Relaxed structures from a DFT study of SiH3SiHSiH3 adsorbed on Ni-terminated δ-Ni2Si(100) (axes b < a < c) precovered with 2.9 CH2CHCH2 per nm²

They can include metastable forms and reference structures, such as a clean host or a free molecule. Learned potentials proposed many of the starting structures, and made any amorphous part.

A slab (C9H22Ni48Si27), relaxed in rev-vdW-DF2 with the first 32 atoms held:
106
Lattice="10.2355 0 0 -0.551 10.2207 0 0 0 25" pbc="T T F"
Ni 0.311 1.679 6
Ni 7.85 4.234 6
Ni 5.154 6.789 6
Ni 2.457 9.344 6
Ni 4.737 0.949 6.646
Ni 2.041 3.504 6.646
Ni 9.58 6.059 6.646
Ni 6.883 8.614 6.646
Si 9.008 0.055 6.872
Si 6.311 2.61 6.872
Si 3.615 5.165 6.872
Si 0.918 7.72 6.872
Si 2.542 1.332 7.232
Si -0.155 3.887 7.232
Si 7.384 6.443 7.232
Si 4.687 8.998 7.232
Ni 8.507 2.226 7.459
Ni 5.81 4.782 7.459
Ni 3.114 7.337 7.459
Ni 0.417 9.892 7.459
Ni 6.777 0.401 8.104
Ni 4.081 2.956 8.104
Ni 1.384 5.511 8.104
Ni 8.923 8.067 8.104
Ni 0.762 2.154 8.508
Ni 8.3 4.709 8.508
Ni 5.604 7.264 8.508
Ni 2.907 9.819 8.508
Ni 9.268 0.329 9.154
Ni 6.571 2.884 9.154
Ni 3.874 5.439 9.154
Ni 1.178 7.994 9.154
Si 4.998 1.224 9.311
Si 2.295 3.784 9.323
Si 9.827 6.319 9.329
Si 7.134 8.865 9.281
Si 3.351 7.599 9.741
Si 8.752 2.493 9.755
Si 6.042 5.022 9.803
Si 0.677 10.161 9.753
Ni 2.801 1.605 9.892
Ni 4.925 9.254 9.899
Ni 0.09 4.146 9.956
Ni 7.613 6.672 9.97
Ni 9.395 8.525 10.519
Ni 7.19 0.887 10.552
Ni 4.521 3.394 10.633
Ni 1.84 5.997 10.6
Ni 0.336 1.702 11.029
Ni 5.112 6.818 11.045
Ni 2.469 9.359 11.044
Ni 7.87 4.206 11.088
Ni 6.847 8.571 11.502
Ni 4.741 0.926 11.551
Ni 2.032 3.481 11.555
Ni 9.552 6.016 11.578
Si 8.971 0.017 11.837
Si 3.542 5.122 12.035
Si 0.867 7.682 11.985
Si 6.273 2.531 12.148
Si 2.547 1.31 12.176
Si 4.688 8.986 12.222
Si -0.158 3.879 12.31
Ni 5.746 4.735 12.305
Si 7.391 6.456 12.346
Ni 8.521 2.184 12.43
Ni 0.422 9.9 12.423
Ni 3.078 7.361 12.489
Ni 8.946 8.111 12.85
Ni 6.797 0.344 12.955
Ni 1.375 5.515 12.991
Ni 4.018 2.862 13.129
H 1.249 0.028 13.917
H 5.717 5.211 14.045
C 6.597 5.931 14.08
Si 8.427 1.062 14.434
H 6.138 6.879 14.408
H 8.69 7.991 14.379
C 2.859 7.612 14.487
Si 9.484 9.541 14.479
H 6.989 0.175 14.555
C 2.848 1.86 14.589
H 3.224 0.842 14.74
H 1.763 1.971 14.66
H 8.096 4.473 14.747
H 2.109 8.393 14.658
C 2.453 6.254 14.766
H 3.291 5.572 14.933
H 3.85 7.881 14.873
H 5.522 1.9 15.017
C 7.599 5.408 15.039
C 1.147 5.763 14.982
C 3.635 2.942 15.094
C 5.028 2.872 15.057
H 0.317 6.458 15.13
H 5.633 3.702 15.421
H 3.131 3.849 15.424
H 1.027 4.787 15.462
H -0.109 9.212 15.801
C 7.939 6.015 16.183
H 7.465 6.95 16.496
Si 8.506 2.057 16.57
H 9.735 2.916 16.621
H 8.696 5.595 16.847
H 7.337 2.89 16.979
H 8.68 0.963 17.578

A slab (C9H22Ni48Si27), relaxed in rev-vdW-DF2 with the first 32 atoms held:
106
Lattice="10.2355 0 0 -0.551 10.2207 0 0 0 25" pbc="T T F"
Ni 0.311 1.679 6
Ni 7.85 4.234 6
Ni 5.154 6.789 6
Ni 2.457 9.344 6
Ni 4.737 0.949 6.646
Ni 2.041 3.504 6.646
Ni 9.58 6.059 6.646
Ni 6.883 8.614 6.646
Si 9.008 0.055 6.872
Si 6.311 2.61 6.872
Si 3.615 5.165 6.872
Si 0.918 7.72 6.872
Si 2.542 1.332 7.232
Si -0.155 3.887 7.232
Si 7.384 6.443 7.232
Si 4.687 8.998 7.232
Ni 8.507 2.226 7.459
Ni 5.81 4.782 7.459
Ni 3.114 7.337 7.459
Ni 0.417 9.892 7.459
Ni 6.777 0.401 8.104
Ni 4.081 2.956 8.104
Ni 1.384 5.511 8.104
Ni 8.923 8.067 8.104
Ni 0.762 2.154 8.508
Ni 8.3 4.709 8.508
Ni 5.604 7.264 8.508
Ni 2.907 9.819 8.508
Ni 9.268 0.329 9.154
Ni 6.571 2.884 9.154
Ni 3.874 5.439 9.154
Ni 1.178 7.994 9.154
Si 4.987 1.206 9.307
Si 2.304 3.777 9.329
Si 9.838 6.335 9.306
Si 7.123 8.877 9.284
Si 8.757 2.513 9.749
Si 6.058 5.031 9.733
Si 3.348 7.58 9.801
Si 0.663 10.152 9.75
Ni 2.79 1.594 9.93
Ni 0.101 4.162 9.901
Ni 7.625 6.693 9.908
Ni 4.912 9.235 9.966
Ni 7.213 0.905 10.522
Ni 4.539 3.423 10.606
Ni 1.798 5.966 10.627
Ni 9.374 8.497 10.556
Ni 0.33 1.733 11.016
Ni 7.83 4.251 11.088
Ni 5.198 6.731 11.06
Ni 2.448 9.387 11.058
Ni 9.552 6.067 11.54
Ni 6.857 8.578 11.511
Ni 4.732 0.929 11.553
Ni 2.031 3.498 11.573
Si 8.972 0.037 11.809
Si 6.302 2.567 12.002
Si 3.583 5.097 12.032
Si 0.841 7.684 12.124
Si -0.161 3.919 12.193
Si 7.355 6.434 12.231
Si 2.535 1.312 12.258
Ni 3.07 7.286 12.258
Si 4.722 9.05 12.333
Ni 0.37 9.906 12.347
Ni 8.544 2.257 12.472
Ni 5.781 4.726 12.566
Ni 6.87 0.444 12.869
Ni 4.063 2.9 12.996
Ni 8.876 8.072 13.007
Ni 1.295 5.504 13.147
H 9.039 2.466 13.935
H 3.543 7.306 13.95
C 4.159 8.261 14.016
H 6.801 0.14 14.398
H 5.113 7.877 14.412
Si 9.58 9.739 14.369
Si 8.309 1.03 14.504
C 5.508 4.388 14.589
C 0.23 4.469 14.63
H 2.492 9.549 14.631
H 9.378 4.383 14.678
C 4.985 3.058 14.835
H 0.771 3.539 14.832
H 5.729 2.262 14.938
H 6.564 4.51 14.862
H 4.892 5.236 14.912
C 3.639 2.667 14.97
C 3.471 9.177 14.958
C 0.767 5.709 15.089
C 2.129 5.972 15.141
Si 8.069 7.562 15.087
H 2.85 3.382 15.201
H 2.867 5.178 15.216
H 3.44 1.642 15.282
H 8.057 6.071 15.303
H 0.082 6.534 15.288
H 6.668 8.011 15.344
H 2.446 6.958 15.48
H 0.246 9.664 15.575
H 7.945 1.661 15.821
C 3.963 9.545 16.149
H 8.782 8.032 16.34
H 4.932 9.186 16.506
H 3.409 10.211 16.813

A slab (C9H22Ni48Si27), relaxed in rev-vdW-DF2 with the first 32 atoms held:
106
Lattice="10.2355 0 0 -0.551 10.2207 0 0 0 25" pbc="T T F"
Ni 0.311 1.679 6
Ni 7.85 4.234 6
Ni 5.154 6.789 6
Ni 2.457 9.344 6
Ni 4.737 0.949 6.646
Ni 2.041 3.504 6.646
Ni 9.58 6.059 6.646
Ni 6.883 8.614 6.646
Si 9.008 0.055 6.872
Si 6.311 2.61 6.872
Si 3.615 5.165 6.872
Si 0.918 7.72 6.872
Si 2.542 1.332 7.232
Si -0.155 3.887 7.232
Si 7.384 6.443 7.232
Si 4.687 8.998 7.232
Ni 8.507 2.226 7.459
Ni 5.81 4.782 7.459
Ni 3.114 7.337 7.459
Ni 0.417 9.892 7.459
Ni 6.777 0.401 8.104
Ni 4.081 2.956 8.104
Ni 1.384 5.511 8.104
Ni 8.923 8.067 8.104
Ni 0.762 2.154 8.508
Ni 8.3 4.709 8.508
Ni 5.604 7.264 8.508
Ni 2.907 9.819 8.508
Ni 9.268 0.329 9.154
Ni 6.571 2.884 9.154
Ni 3.874 5.439 9.154
Ni 1.178 7.994 9.154
Si 4.997 1.22 9.296
Si 2.301 3.784 9.338
Si 9.824 6.323 9.3
Si 7.13 8.868 9.281
Si 8.756 2.489 9.75
Si 3.352 7.592 9.738
Si 6.039 5.03 9.805
Si 0.69 10.159 9.753
Ni 2.803 1.604 9.901
Ni 0.096 4.151 9.927
Ni 4.92 9.249 9.91
Ni 7.607 6.68 9.961
Ni 7.192 0.878 10.536
Ni 9.392 8.537 10.514
Ni 4.511 3.405 10.63
Ni 1.838 5.983 10.614
Ni 0.353 1.705 11.016
Ni 7.893 4.223 11.051
Ni 5.089 6.815 11.088
Ni 2.476 9.315 11.093
Ni 4.739 0.926 11.526
Ni 9.551 6.057 11.535
Ni 6.837 8.578 11.508
Ni 2.029 3.5 11.587
Si 8.977 0.027 11.827
Si 0.874 7.71 11.985
Si 6.283 2.528 12.098
Si 3.555 5.117 12.084
Si 2.562 1.328 12.188
Si 4.668 8.962 12.237
Si -0.181 3.884 12.253
Ni 5.774 4.728 12.287
Si 7.416 6.486 12.337
Ni 8.521 2.193 12.386
Ni 0.439 9.931 12.463
Ni 3.049 7.29 12.587
Ni 8.955 8.159 12.847
Ni 6.777 0.357 12.926
Ni 1.292 5.508 13.007
Ni 4.066 2.864 13.141
H 1.133 0.251 13.924
H 6.207 4.836 14.027
C 6.91 5.727 14.071
Si 8.368 1.108 14.408
H 7.853 5.282 14.43
H 8.643 8.067 14.37
H 6.947 0.204 14.526
Si 9.447 9.616 14.485
H 3.325 0.471 14.557
C 3.253 1.561 14.59
C 2.691 6.926 14.614
H 5.425 7.226 14.672
C 1.346 6.443 14.835
H 2.27 1.946 14.884
H 3.507 6.274 14.939
H 0.569 7.21 14.905
H 2.842 7.979 14.893
C 4.411 2.276 15.034
C 0.915 5.107 14.963
C 6.342 6.728 15.004
H 5.354 1.739 15.162
C 4.362 3.663 15.154
H 1.59 4.296 15.243
H -0.129 4.936 15.235
H 3.406 4.165 15.287
H 5.235 4.214 15.5
H -0.138 9.286 15.803
C 6.904 7.091 16.165
H 7.362 3.555 16.29
Si 8.245 2.352 16.399
H 7.829 6.63 16.523
H 9.623 2.83 16.737
H 6.455 7.861 16.795
H 7.753 1.517 17.541

A slab (C9H22Ni48Si27), relaxed in rev-vdW-DF2 with the first 32 atoms held:
106
Lattice="10.2355 0 0 -0.551 10.2207 0 0 0 25" pbc="T T F"
Ni 0.311 1.679 6
Ni 7.85 4.234 6
Ni 5.154 6.789 6
Ni 2.457 9.344 6
Ni 4.737 0.949 6.646
Ni 2.041 3.504 6.646
Ni 9.58 6.059 6.646
Ni 6.883 8.614 6.646
Si 9.008 0.055 6.872
Si 6.311 2.61 6.872
Si 3.615 5.165 6.872
Si 0.918 7.72 6.872
Si 2.542 1.332 7.232
Si -0.155 3.887 7.232
Si 7.384 6.443 7.232
Si 4.687 8.998 7.232
Ni 8.507 2.226 7.459
Ni 5.81 4.782 7.459
Ni 3.114 7.337 7.459
Ni 0.417 9.892 7.459
Ni 6.777 0.401 8.104
Ni 4.081 2.956 8.104
Ni 1.384 5.511 8.104
Ni 8.923 8.067 8.104
Ni 0.762 2.154 8.508
Ni 8.3 4.709 8.508
Ni 5.604 7.264 8.508
Ni 2.907 9.819 8.508
Ni 9.268 0.329 9.154
Ni 6.571 2.884 9.154
Ni 3.874 5.439 9.154
Ni 1.178 7.994 9.154
Si 4.993 1.198 9.313
Si 2.291 3.779 9.316
Si 9.836 6.323 9.327
Si 7.122 8.88 9.344
Si 6.064 5.036 9.748
Si 0.651 10.159 9.733
Si 8.761 2.49 9.755
Si 3.354 7.582 9.786
Ni 2.79 1.6 9.899
Ni 7.639 6.71 9.935
Ni 0.096 4.146 9.967
Ni 4.895 9.21 10.021
Ni 7.173 0.801 10.504
Ni 4.506 3.439 10.563
Ni 1.833 5.963 10.582
Ni 9.372 8.545 10.601
Ni 0.4 1.695 11.044
Ni 7.882 4.321 11.04
Ni 2.412 9.439 11.022
Ni 5.248 6.746 11.059
Ni 4.704 0.939 11.55
Ni 2.033 3.527 11.56
Ni 9.594 6.035 11.569
Ni 6.872 8.587 11.6
Si 6.272 2.594 11.945
Si 8.983 0.016 12.018
Si 0.89 7.703 11.994
Ni 8.493 2.209 12.081
Si 3.6 5.135 12.138
Si 2.524 1.353 12.229
Ni 3.145 7.381 12.189
Si 7.408 6.433 12.29
Si -0.153 3.858 12.351
Si 4.744 9.084 12.405
Ni 5.833 4.755 12.46
Ni 0.395 9.893 12.524
Ni 6.842 0.506 12.889
Ni 4.048 2.954 12.954
Ni 1.436 5.611 12.965
Ni 8.94 8.053 12.996
H 3.081 7.643 13.97
C 3.909 8.425 14.072
H 6.714 0.015 14.337
C -0.165 3.769 14.322
Si 5.651 3.628 14.451
H 3.38 9.316 14.452
C 0.132 9.905 14.539
H 0.446 2.901 14.613
H 4.134 2.862 14.555
H 9.043 3.652 14.692
C 0.434 5.075 14.716
H 5.487 7.026 14.682
H 10.206 0.49 14.755
C -0.335 8.562 14.826
Si 6.836 1.614 14.928
H -0.28 5.877 14.907
H 1.146 10.121 14.899
C 1.781 5.281 14.989
H 0.452 7.822 15.008
C 4.906 7.891 15.031
C 8.563 8.159 14.992
H 2.462 4.432 15.075
H 7.772 8.903 15.11
H 8.35 7.183 15.435
H 8.22 1.764 15.487
H 2.11 6.207 15.469
H 6.024 1.147 16.11
C 5.128 8.403 16.248
Si 5.591 4.67 16.569
H 4.564 9.263 16.616
H 6.737 5.629 16.674
H 4.322 5.391 16.88
H 5.877 7.979 16.917
H 5.8 3.6 17.595

A slab (C9H22Ni48Si27), relaxed in rev-vdW-DF2 with the first 32 atoms held:
106
Lattice="10.2355 0 0 -0.551 10.2207 0 0 0 25" pbc="T T F"
Ni 0.311 1.679 6
Ni 7.85 4.234 6
Ni 5.154 6.789 6
Ni 2.457 9.344 6
Ni 4.737 0.949 6.646
Ni 2.041 3.504 6.646
Ni 9.58 6.059 6.646
Ni 6.883 8.614 6.646
Si 9.008 0.055 6.872
Si 6.311 2.61 6.872
Si 3.615 5.165 6.872
Si 0.918 7.72 6.872
Si 2.542 1.332 7.232
Si -0.155 3.887 7.232
Si 7.384 6.443 7.232
Si 4.687 8.998 7.232
Ni 8.507 2.226 7.459
Ni 5.81 4.782 7.459
Ni 3.114 7.337 7.459
Ni 0.417 9.892 7.459
Ni 6.777 0.401 8.104
Ni 4.081 2.956 8.104
Ni 1.384 5.511 8.104
Ni 8.923 8.067 8.104
Ni 0.762 2.154 8.508
Ni 8.3 4.709 8.508
Ni 5.604 7.264 8.508
Ni 2.907 9.819 8.508
Ni 9.268 0.329 9.154
Ni 6.571 2.884 9.154
Ni 3.874 5.439 9.154
Ni 1.178 7.994 9.154
Si 4.975 1.213 9.28
Si 2.294 3.763 9.319
Si 9.842 6.335 9.323
Si 7.142 8.892 9.315
Si 8.771 2.488 9.732
Si 3.364 7.594 9.746
Si 6.063 5.048 9.76
Si 0.639 10.134 9.802
Ni 0.099 4.158 9.927
Ni 7.633 6.712 9.893
Ni 4.93 9.257 9.911
Ni 2.757 1.568 9.963
Ni 4.501 3.431 10.512
Ni 7.262 0.863 10.574
Ni 1.847 5.985 10.598
Ni 9.323 8.529 10.633
Ni 7.896 4.216 11.031
Ni 2.484 9.32 11.046
Ni 0.286 1.711 11.07
Ni 5.141 6.787 11.067
Ni 4.693 0.937 11.504
Ni 6.834 8.6 11.547
Ni 2.033 3.477 11.566
Ni 9.549 6.051 11.559
Si 6.297 2.575 11.861
Si 3.597 5.121 12.022
Si 0.876 7.656 12.011
Si 8.92 0.001 12.132
Si -0.134 3.876 12.24
Si 7.353 6.415 12.175
Si 4.653 9.008 12.233
Ni 0.363 9.834 12.305
Si 2.559 1.359 12.357
Ni 5.832 4.754 12.37
Ni 3.097 7.314 12.505
Ni 8.523 2.234 12.584
Ni 6.726 0.432 12.946
Ni 4.14 2.991 12.883
Ni 1.383 5.484 12.982
Ni 8.836 7.983 13.123
H 8.72 2.846 14.01
H 0.897 9.843 14.04
C 2.113 0.539 14.091
H 3.09 0.126 14.4
Si 5.642 3.693 14.439
H 6.424 0.408 14.477
Si 7.269 1.967 14.538
H 4.21 2.802 14.483
C 3.107 7.08 14.519
H 7.514 5.969 14.694
H 4.002 6.473 14.705
C 8.332 6.692 14.704
H 0.575 1.924 14.833
C 1.835 6.447 14.817
H 9.312 6.269 14.93
H 3.206 8.102 14.908
H 2.394 4.353 15.045
C 1.578 5.072 14.961
H 1.014 7.136 15.038
C 8.05 8.051 14.986
H 7.011 8.393 14.999
C 9.095 8.988 15.002
C 1.542 1.475 15.091
H 8.873 10.048 15.133
H -0.144 8.678 15.322
H 0.633 4.755 15.412
H 7.894 1.656 15.871
C 2.14 1.801 16.243
H 5.688 6.27 16.438
H 3.104 1.372 16.527
Si 5.408 4.803 16.526
H 1.685 2.505 16.942
H 4.035 4.628 17.093
H 6.397 4.214 17.484

A slab (C9H22Ni48Si27), relaxed in rev-vdW-DF2 with the first 32 atoms held:
106
Lattice="10.2355 0 0 -0.551 10.2207 0 0 0 25" pbc="T T F"
Ni 0.311 1.679 6
Ni 7.85 4.234 6
Ni 5.154 6.789 6
Ni 2.457 9.344 6
Ni 4.737 0.949 6.646
Ni 2.041 3.504 6.646
Ni 9.58 6.059 6.646
Ni 6.883 8.614 6.646
Si 9.008 0.055 6.872
Si 6.311 2.61 6.872
Si 3.615 5.165 6.872
Si 0.918 7.72 6.872
Si 2.542 1.332 7.232
Si -0.155 3.887 7.232
Si 7.384 6.443 7.232
Si 4.687 8.998 7.232
Ni 8.507 2.226 7.459
Ni 5.81 4.782 7.459
Ni 3.114 7.337 7.459
Ni 0.417 9.892 7.459
Ni 6.777 0.401 8.104
Ni 4.081 2.956 8.104
Ni 1.384 5.511 8.104
Ni 8.923 8.067 8.104
Ni 0.762 2.154 8.508
Ni 8.3 4.709 8.508
Ni 5.604 7.264 8.508
Ni 2.907 9.819 8.508
Ni 9.268 0.329 9.154
Ni 6.571 2.884 9.154
Ni 3.874 5.439 9.154
Ni 1.178 7.994 9.154
Si 2.296 3.78 9.24
Si 5.001 1.233 9.294
Si 9.822 6.343 9.344
Si 7.158 8.875 9.316
Si 6.053 5.037 9.741
Si 3.37 7.588 9.749
Si 0.662 10.164 9.733
Si 8.749 2.487 9.754
Ni 2.788 1.597 9.884
Ni 0.076 4.151 9.894
Ni 4.948 9.272 9.878
Ni 7.614 6.688 9.982
Ni 7.282 0.856 10.616
Ni 4.531 3.435 10.621
Ni 1.811 6.001 10.602
Ni 9.397 8.572 10.598
Ni 2.422 9.314 11.037
Ni 0.222 1.583 11.133
Ni 7.789 4.205 11.083
Ni 5.14 6.713 11.107
Ni 1.992 3.494 11.428
Ni 4.645 0.943 11.506
Ni 9.475 5.978 11.585
Ni 6.905 8.573 11.553
Si 6.278 2.517 12.009
Si 0.797 7.56 12.046
Si 3.526 5.114 12.053
Si 4.723 8.87 12.095
Si 8.947 0.005 12.204
Si 2.377 1.387 12.152
Si 10.027 3.828 12.173
Si 7.325 6.438 12.393
Ni 5.715 4.645 12.53
Ni 3.045 7.334 12.503
Ni 8.441 2.204 12.625
Ni 0.485 9.83 12.612
Ni 6.608 0.321 12.936
Ni 1.338 5.369 12.987
Ni 8.951 8.075 12.956
Ni 3.866 2.839 13.082
Si 2.519 9.355 13.497
H 5.184 3.552 13.667
H 2.78 7.763 14.042
Si 4.662 0.84 14.078
C 6.79 5.888 14.218
H 6.183 4.933 14.296
H 6.188 0.095 14.415
H 8.759 8.006 14.548
C 8.72 2.61 14.594
H 5.1 7.232 14.616
H 9.726 2.172 14.699
H 8.762 3.705 14.669
H 7.759 5.606 14.662
Si -0.21 9.091 14.667
C 2.878 3.308 14.816
C 2.436 4.707 14.828
H 3.233 5.453 14.932
H 2.049 2.598 14.957
C 1.118 5.145 15.002
C 6.077 6.924 15.007
H 0.345 4.418 15.256
H 0.942 6.17 15.337
H 9.444 10.17 15.524
H 4.535 1.069 15.561
C 7.771 2.049 15.553
H 3.66 3.143 15.569
H 0.688 8.309 15.582
H 7.822 0.966 15.708
C 6.543 7.487 16.129
H 6.805 3.847 16.187
C 6.887 2.761 16.282
H 7.506 7.202 16.559
H 5.969 8.25 16.657
H 6.243 2.281 17.019

A slab (C9H15Ni48Si24), relaxed in rev-vdW-DF2 with the first 32 atoms held:
96
Lattice="10.2355 0 0 -0.551 10.2207 0 0 0 25" pbc="T T F"
Ni 0.311 1.679 6
Ni 7.85 4.234 6
Ni 5.154 6.789 6
Ni 2.457 9.344 6
Ni 4.737 0.949 6.646
Ni 2.041 3.504 6.646
Ni 9.58 6.059 6.646
Ni 6.883 8.614 6.646
Si 9.008 0.055 6.872
Si 6.311 2.61 6.872
Si 3.615 5.165 6.872
Si 0.918 7.72 6.872
Si 2.542 1.332 7.232
Si -0.155 3.887 7.232
Si 7.384 6.443 7.232
Si 4.687 8.998 7.232
Ni 8.507 2.226 7.459
Ni 5.81 4.782 7.459
Ni 3.114 7.337 7.459
Ni 0.417 9.892 7.459
Ni 6.777 0.401 8.104
Ni 4.081 2.956 8.104
Ni 1.384 5.511 8.104
Ni 8.923 8.067 8.104
Ni 0.762 2.154 8.508
Ni 8.3 4.709 8.508
Ni 5.604 7.264 8.508
Ni 2.907 9.819 8.508
Ni 9.268 0.329 9.154
Ni 6.571 2.884 9.154
Ni 3.874 5.439 9.154
Ni 1.178 7.994 9.154
Si 5.003 1.206 9.332
Si 2.302 3.773 9.316
Si 9.824 6.336 9.294
Si 7.13 8.884 9.32
Si 6.048 5.041 9.74
Si 8.739 2.469 9.784
Si 3.338 7.574 9.794
Si 0.669 10.153 9.774
Ni 2.805 1.601 9.921
Ni 0.077 4.134 9.871
Ni 7.613 6.698 9.917
Ni 4.921 9.235 9.956
Ni 9.328 8.547 10.506
Ni 7.225 0.816 10.566
Ni 4.563 3.419 10.619
Ni 1.744 5.928 10.562
Ni 0.402 1.747 11.042
Ni 7.818 4.295 11.055
Ni 5.178 6.771 11.075
Ni 2.518 9.395 11.073
Ni 9.542 6.032 11.512
Ni 4.764 0.909 11.573
Ni 2.06 3.515 11.557
Ni 6.833 8.614 11.559
Si 6.305 2.57 12.023
Si 3.595 5.111 12.021
Si 0.818 7.698 12.041
Ni 8.551 2.244 12.194
Si -0.134 3.903 12.17
Si 7.346 6.456 12.247
Ni 3.018 7.265 12.19
Ni 0.408 9.906 12.238
Si 8.415 10.22 12.181
Si 2.585 1.336 12.251
Si 4.653 8.925 12.356
Ni 5.797 4.76 12.547
Ni 8.896 8.041 12.823
Ni 6.839 0.489 12.954
Ni 4.085 2.935 13.012
Ni 1.312 5.523 13.059
C 4.727 8.854 14.338
C 5.668 4.755 14.568
H 5.332 7.971 14.595
H 9.553 4.28 14.735
C 0.373 4.561 14.678
C 5.366 10.144 14.717
C 5.18 3.412 14.806
H 4.999 5.578 14.848
H 3.714 8.764 14.752
C 7.279 0.116 14.94
H 5.225 0.734 14.95
H 5.963 2.655 14.911
H 1.07 3.76 14.932
H 6.703 4.925 14.888
C 0.708 5.922 14.919
C 2.039 6.386 14.855
C 3.846 3.008 15.019
H -0.104 6.656 14.975
H 2.218 7.453 14.987
H 7.407 9.482 15.003
H 2.871 5.735 15.122
H 3.086 3.756 15.252
H 7.636 1.039 15.403
H 3.652 2.019 15.441
